First-principles data

1. strontium peroxide in C2/c: HSE06 calculated bandgap energy 5.1 eV
2. HgMg3STe3 in P3m1: PBEsol mean atomic volume 31 Å³ per atom
3. Te2O2SeS in Pm: AFQMC cohesive energy E_c 3.082 eV per atom
4. CuPtAg in P4/nmm: r2SCAN DOS near E_F (about ±0.2 eV) 0.343 states/eV per atom